Formula & System & Functional & Remark & Result \\
\hline
free-standing ZrO2 slab (parent phase: tetragonal P42/nmc, orientation: (100), cation layers: 8) & indices referred to a 3.6 × 3.6 × 5.2 Å cell, 3 O adsorbed as peroxide per 37 Å² surface cell on each side & PBEsol on r2SCAN+rVV10 geometries & not checked against measurements; it may have no barrier to the lower form; only metastable & magnitude of the difference between its faces' vacuum levels 0.36 eV \\
free-standing rs-AlN(100) (bulk space group Fm-3m, thickness of 8 cation layers) & 2×2 slab model with a 32 Å² cross section, 2 HF added to each of its two faces & r2SCAN+rVV10 & not checked against measurements; it may have no barrier to the lower form; sensitive to the arrangement of H; only metastable & magnitude of the difference between its faces' vacuum levels 0.00 eV; change in ionisation energy from the bare film (from the bulk band edge, mean of both faces) 3.01 eV \\
a free-standing (-111) film of 5 cation layers cut from monoclinic (P21/c) Hf0.5Zr0.5O2 & Hf and Zr in alternate planes, at -3% biaxial strain, bare & LDA on r2SCAN+rVV10 geometries & not checked against measurements & magnitude of the difference between its faces' vacuum levels 0.11 eV \\
unsupported ultrathin film of alpha-phase Ga2O3 (corundum, R-3c) consisting of 4 cation layers parallel to (11-20) & indices in the a, b, c = 5.0, 5.0, 13.4 Å setting, adsorbate-free & r2SCAN+rVV10 & not checked against measurements & magnitude of the difference between its faces' vacuum levels 0.00 eV \\